| formula | case | theory | ionization energy [eV] |
|---|---|---|---|
| MnPS3 | 2D slab, biaxial strain ε_∥ = +1.5% | HSEsol | 6.46 |